{"compound": "zinc-blende SiC", "system": "Au dopant on a Si site (Au_{Si}), 3C polytype, charge +2, spin 1/2, about C3v symmetry, nucleus: C with 3 Si at 1.88 to 1.91 Å and 1 Au at 2.09 Å, 3.45 Å from the atom with the most spin, mean of 3 alike", "method": "DFT-HSE06", "smallest-magnitude principal value of the ¹³C hyperfine tensor [MHz]": -3.65, "middle principal component of the carbon-13 HFC tensor (ordered by magnitude) [MHz]": -5.53, "¹³C hyperfine tensor eigenvalue with the largest absolute value [MHz]": 18.4, "core polarisation term of the ¹³C isotropic HFCC [MHz]": -7.05}
{"compound": "Cl* on Rh(110)", "system": "most favorable site, 1.6 Cl atoms nm⁻²", "method": "rev-vdW-DF2", "remark": "this method missed its lab check on pure metals", "adsorption energy of Cl referenced to gaseous HCl minus ½ H2, negative if exothermic [eV]": -1.43}
{"compound": "clean InAs(110)", "system": "reaction Si (adatom) + In (top layer) → Si (top layer) + In (adatom) (incorporation of an adatom), 1.57 nm² cell", "method": "r²SCAN+rVV10", "remark": "not checked against measurements", "ΔE_inc (negative if favourable) [eV]": -1.05}
{"compound": "monoclinic Ga2O3", "system": "Fe–Ca defect pair (Fe_{Ga}–Ca_{Ga}), charge +1, spin 3/2, on the Ga site with 6 O at a mean 2.00 Å and the Ga site with 6 O at a mean 2.00 Å, about C1 symmetry, nucleus: O with 1 Fe at 1.87 Å and 2 Ga at 1.89 to 1.93 Å, 1.87 Å from the atom with the most spin", "method": "DD-PBE0 on HSE06 geometries", "remark": "the ground state is unsure", "Fermi contact hyperfine coupling a_iso of ¹⁷O [MHz]": -6.88, "axial component of the ¹⁷O hyperfine tensor, (A∥ − A_iso)/2 [MHz]": -4.29, "¹⁷O quadrupolar coupling constant CQ [MHz]": 7.50, "net unpaired spin inside the atomic Voronoi polyhedron [electrons]": 0.028}
{"compound": "reaction Ti(N(CH3)2)2Cl* → Ti(N(CH3)2)2* + Cl* on Si/Ti-terminated C54-TiSi2(131) (axes a < b < c)", "method": "harmonic transition-state theory on optB88-vdW//rev-vdW-DF2", "remark": "the same calculation in rev-vdW-DF2 missed its lab check on barriers; the barrier may be too low, as DFT didn't follow the whole path", "log10 of the forward rate constant in s⁻¹ at 200 °C": 3.9, "log10 of the forward rate constant in s⁻¹ at 300 °C": 5.6, "log10 of the forward rate constant in s⁻¹ at 400 °C": 6.8, "log10 of the reverse rate coefficient in s⁻¹ per surface site at 300 °C, for unit coverages of the reacting species": 4.9}
{"compound": "wurtzite BeO", "space_group": "P63mc", "system": "Li on Be's site next to a vacancy of O, in its lowest form at each charge", "method": "DFT-HSE06", "remark": "not checked against measurements", "(0/-1) charge transition level above the VBM at -1.5% hydrostatic volume change [eV]": 4.909, "(0/-1) charge transition level above the VBM at +1.5% hydrostatic volume change [eV]": 4.990, "Fermi level above EV at which the stable charge state changes between 0 and -1, with -2% biaxial strain in the (001) plane [eV]": 4.872, "Fermi level above EV at which the stable charge state changes between 0 and -1, with +2% biaxial strain in the (001) plane [eV]": 4.923, "CTL (0/-1) from the valence band edge at -1% strain, [100] uniaxial loading, most favourable orientation [eV]": 4.936, "CTL (0/-1) from the valence band edge at +1% strain, [100] uniaxial loading, most favourable orientation [eV]": 4.950}
{"compound": "first TS of aqueous acid hydrolysis involving H3O⁺ that cleaves the Si-N bond of the silicon nitride model cluster SiF3-NHSiH3", "system": "1 further explicit water, etchant at 1 mol/L, associative path; at this point: Si-O forms", "method": "B3LYP-D4/C-PCM", "Si–N(leaving group) distance [Å]": 1.756, "imaginary frequency magnitude [cm-1]": 72, "length of the forming Si–O bond [Å]": 2.828, "entering group–reaction centre–leaving group angle [deg]": 68}
{"compound": "MoC", "space_group": "P-6m2", "system": "Cr migration by the vacancy mechanism, on Mo's site, paired with a vacancy of Mo", "method": "optB86b-vdW on r²SCAN geometries", "Cr magnetic moment at the saddle point [Bohr magnetons]": 0}
{"compound": "ordered Mg0.75Cd0.25Te", "space_group": "P-43m", "system": "Ag dopant on a Mg site (Ag_{Mg}), atomically ordered alloy, each species in equilibrium with its pure elemental phase", "method": "rev-vdW-DF2 with HSE06 band edges", "remark": "not checked against measurements", "formation energy for EF in the middle of the band gap [eV]": 2.09, "most stable charge state with the Fermi level at midgap [e]": -1}
{"compound": "amorphous Al2O3 on amorphous InGaZnO4", "system": "Zn atom (bonded to 4 O at 1.96 to 2.02 Å; 2.5 Å from the defect's centre; 3.9 Å into the amorphous InGaZnO4 from the interface) at an O vacancy with added H (charge +3; 1.6 Å into the amorphous InGaZnO4 from the interface) in a stack", "method": "r²SCAN ΔSCF on HSE06 geometries", "remark": "atoms' shifts narrowly missed their lab check; one small model of the interface; includes a wider rearrangement of the stack; an unsure alignment; atoms move off their sites; the passivant doesn't stay bonded at the defect", "ΔEB(Zn 2p) relative to the same atom in the defect-free system [eV]": 0.89}
{"compound": "regular Si atom (as a self-trapping site) near the interface of La-doped HfO2/SiO2 on Si(001)", "system": "first SiO2/a-HfO2 interface (no. 2), 0.6 Å inside the HfO2, site coordination 4 O", "method": "TASK", "remark": "one site in one model; shallow levels aren't counted", "single stable charge state over the full range of EF in the Si gap [e]": 0.00}
{"compound": "4H-SiC with SiO2 films on its polar faces", "system": "Si atom (bonded to 3 C at 1.82 to 1.83 Å; 2.1 Å from the defect's centre; 6.1 Å into the 4H-SiC from the interface at the C face (000-1) of 4H-SiC) at a C vacancy (charge +2; 6.4 Å into the 4H-SiC from the interface at the Si face (0001) of 4H-SiC) in a stack", "method": "HSE06 ΔSCF", "remark": "atoms' shifts narrowly missed their lab check; one small model of the interface; the frozen core made Si's shifts 12% too large in test molecules", "ΔEB(Si 2p) relative to the same atom in the defect-free system [eV]": 1.20}
{"compound": "amorphous mixed oxide of indium, gallium and zinc in the atomic proportions 2:3:1", "system": "O atom (bonded to 3 Ga; 2.53 Å from the defect) at an O vacancy (charge +2; the missing O was bonded to 2 In, 1 Ga and 1 Zn; nearest metals In at 2.1 Å, Ga at 2.2 Å, In at 2.3 Å, Zn at 2.6 Å and In at 3.2 Å)", "method": "HSE06 on r²SCAN geometries", "remark": "such values missed their lab check; a learned potential made the glass", "¹⁷O quadrupolar coupling constant C_Q [MHz]": 4.78}
{"compound": "cubic BN (F-43m) doped with Si on 3.12% of the N sites (2.7×10²¹ cm⁻³)", "system": "ordered neutral dopants, r2SCAN lattice parameters of the pristine host, site symmetry 3m, spin-orbit coupling neglected", "method": "HSE06 on r²SCAN geometries", "remark": "not checked against measurements; another form is close in energy, and other methods may prefer it", "calculated centroid of the lowest minority-spin in-gap impurity band above the VBM [eV]": 1.97, "calculated bottom of the lowest in-gap impurity band (minority spin) above the VBM [eV]": 1.76, "calculated lowest spin-minority gap impurity band, upper edge above the VBM [eV]": 2.23, "occupancy f of the lowest minority-spin impurity band (IB) in the gap [%]": 100, "Si site-projected fraction of the lowest minority-channel impurity band in the gap [%]": 27, "projection of the lowest minority-spin in-gap impurity band onto the atoms adjacent to Si [%]": 33}
{"compound": "β-Si3N4(0001) with 6.0 NH2 and 6.0 NH per nm²", "system": "band of the symmetric N-H stretch of weakly hydrogen-bonded NH2 bonded to Si (one mode per cell) at the reacting site after the step N-H* + Hf(NEtMe)4 → N-Hf(NEtMe)3* + HNEtMe, 1.5 nm² cell", "method": "r²SCAN+rVV10", "remark": "such values missed their lab check in r2SCAN+rVV10; the product may have lower forms", "ν̃_harm [cm-1]": 3503, "harmonic frequency ω of the deuterated analog (D for H) [cm-1]": 2533}
{"compound": "HfZrO4", "space_group": "Pc", "system": "Sc on Hf's site next to a vacancy of O, on the O site with 2 Hf + 1 Zr neighbours at a mean 2.11 Å, net spin 1 μB at charge -2 and 0 μB at charge -3, in a metastable form at charge -2", "method": "r²SCAN + one-dimensional multiphonon theory with HSE06 coupling", "remark": "the pair isn't bound at some charges; depends on where the coupling is taken; such values missed their lab check badly, and real capture can be far faster", "electron capture cross section by direct multiphonon emission at room temperature for the defect in charge state -2 [cm²]": 3.9e-20}